bare Ru(0001), adsorbed product of the step InMe3 → InMe2* + Me*, coverage 0.99 per nm²
functional: r2SCAN on r2SCAN+rVV10 geometries
remark: the product may have lower forms
work function with the adsorbate: 4.55 eV